Q: What does PET-OMat-S (machine-learned potential) give for Fe<sub>7</sub>Si [I4/mmm, tetragonal]?
A: The bulk modulus is 156 GPa.

Q: What does MACE-MPA-0 (machine-learned potential) give for the (100) facet of Ba<sub>4</sub>BiOSb [I4mm, tetragonal] (thickness t = 10.4 Å)?
A: The surface energy is 0.4 J/m².

Q: What does optB88-vdW give for Ir<sub>6</sub>NiRu [Cmmm, orthorhombic]?
A: The density of states within about 0.4 eV of the Fermi level is 1.107 states/eV per atom.

Q: What does DFT-r2SCAN give for FeMnSi [P-62m, hexagonal] (remark: without LO-TO splitting)?
A: The highest zone-center phonon frequency is 420 cm⁻¹.

Q: What does DFT-r2SCAN give for a neutral Ca vacancy (next to 5 Al and 2 Si) in Ca4Al3Si [Pmm2] (32-atom cell)?
A: The mean outward shift of the defect site's first shell of neighbours is 0.016 Å and the largest shift of a host atom is 0.227 Å.

Q: What does DFT-PBEsol give for the (100) facet of Ge<sub>5</sub>Si [C2/m, monoclinic] (11.9-Å-thick slab passivated with hydrogen)?
A: The electron affinity is 3.5 eV.

Task: estimate the HSE06+D3 result for a sheet of AsNbO4 [P-1] (1 layer).
Answer: cleavage energy 0.2 J/m²

Q: What does rMS-RPBEl give for the (11-20) facet of La<sub>2</sub>PdPt [R-3m, rhombohedral] (thickness t = 6.3 Å)?
A: The computed band gap is 0.0 eV.

Task: estimate the DFT-PBEsol result for the (110) facet of Mn<sub>2</sub>Ti<sub>7</sub> [C2/m, monoclinic] (thickness t = 11.5 Å).
Answer: surface energy 2.3 J/m²

Q: What does r²SCAN-L give for In<sub>2</sub>PdPt [P4/mmm, tetragonal]?
A: The volume is 18 Å³ per atom.

Q: What does DFT-r2SCAN give for Br<sub>6</sub>Hg<sub>2</sub>NaRb [R-3, rhombohedral]?
A: The mean electron effective mass is 0.55 electron masses.

Task: estimate the DFT-HSE06 result for a neutral S-on-Se antisite defect (site 2 of 2) in Pb<sub>7</sub>S<sub>3</sub>Se<sub>4</sub> [C2/m, monoclinic] (relative to the pure elements, supercell of 42 atoms).
Answer: formation energy 0.1 eV

Task: estimate the DFT-r2SCAN result for the (10-10) facet of Cu<sub>7</sub>Zn<sub>2</sub> [P-62m, hexagonal] (thickness t = 12.0 Å).
Answer: work function 4.7 eV

Task: estimate the DFT-r2SCAN result for GaRu<sub>3</sub>Ti<sub>2</sub> [P4/mmm, tetragonal].
Answer: formation energy -0.7 eV per atom

Task: estimate the SCAN+rVV10 result for GaSn<sub>2</sub>Ti<sub>6</sub> [P31m, trigonal].
Answer: density of states within about 0.4 eV of the Fermi level 0.870 states/eV per atom

Task: estimate the PET-OMat-S (machine-learned potential) result for an Y substitutional on La in AgLaMg<sub>2</sub> [F-43m, cubic] (on 1 of 8 sublattice sites).
Answer: substitution energy 0.1 eV

Q: What does HISS give for CaTlTeI [R3m]?
A: The computed band gap is 2.7 eV.

Q: What does DFT-HSE06 give for the (100) facet of CrV<sub>5</sub> [Cmmm, orthorhombic] (thickness t = 4.1 Å)?
A: The density of states within about 0.2 eV of the Fermi level is 1.052 states/eV per atom.

Q: What does PET-MAD-S 1.6 (machine-learned potential) give for CFFrO<sub>3</sub>Pb [P-6m2, hexagonal]?
A: The lowest optical phonon at the zone centre (negative if imaginary) is -127.0 cm⁻¹.

Task: estimate the rVV10 result for an atomically thin sheet of bismuth selenide iodide [P2<sub>1</sub>/m, monoclinic] (2L).
Answer: hole mass (harmonic mean over directions) 2.206 m_e

Task: estimate the DFT-r2SCAN result for a thin (100)-oriented layer of SbVZr (~8 Å thick, indexed on the ordered crystal's axes, outermost Sb replaced by As) (remark: doubtful: the cells may be in different spin or electronic states, so their differences needn't come from the stated change).
Answer: density of states within about 0.2 eV of the Fermi level 0.549 states/eV per atom

Task: estimate the DFT-r2SCAN result for the (110) facet of Nb<sub>3</sub>Ni<sub>2</sub> [I4/mmm, tetragonal] (thickness t = 9.0 Å).
Answer: work function 4.4 eV

Task: estimate the PET-OMAD-S (machine-learned potential) result for the (010) facet of bismuth orthotantalate [Cm, monoclinic] (thickness t = 7.9 Å).
Answer: surface energy 0.5 J/m²

Q: What does PBEsol+DMFT give for InMgRhZr [F-43m, cubic]?
A: The largest lasting moment of a d shell in the paramagnet is 0.033 μB and the largest instantaneous moment of a d shell is 1.194 μB.